Calculations on arsenic on the germanium site in orthorhombic GeSi in Iba2 (on 1 of 16 sublattice sites) with PBE yield a density of states within about 0.4 eV of the Fermi energy of 0.209 states/eV per atom.